Computed values

With HSE06 hybrid DFT, we obtain for the vacancy–vacancy complex (V_O–V_O) in sapphire (aluminium oxide) (charge +1, spin 1/2, about Ci symmetry, nucleus: Al with 5 O at 1.80 to 1.97 Å, 2.92 Å from the atom with the most spin, mean of 2 alike) a quadrupole coupling eQVzz/h of ²⁷Al of 5.11 MHz, a field-gradient asymmetry η of 0.39, a net spin on the atom (in its Voronoi cell) of 0.079 electrons, a net s spin on the atom (in its PAW sphere) of 0.003 electrons, a net p spin on the atom (in its PAW sphere) of 0.009 electrons and a net d spin on the atom (in its PAW sphere) of 0.006 electrons.